According to r2SCAN, Zr$_{2}$ScP$_{2}$ in P4/mbm, No. 127 has a ħω_p (intraband, unscreened) of 1.99 eV, a minimum principal-axis bare plasma energy ħω_p,min of 1.45 eV, an energy of the lowest plasmon mode of 18.34 eV, a solar absorptivity of the opaque material of 49 %, a T$_{lum}$ (film thickness 10 nm) of 26 % and an energy width ΔE of the hyperbolic window of 0.00 eV. According to r2SCAN, Zn$_{6}$HfMg$_{2}$ in Immm, No. 71 has an orbital-resolved DOS at E$_{F}$ for Hf 5d (eV⁻¹ per Hf atom) of 1.13 and an orbital-resolved DOS at E$_{F}$ for Zn 3d (eV⁻¹ per Zn atom) of 0.009.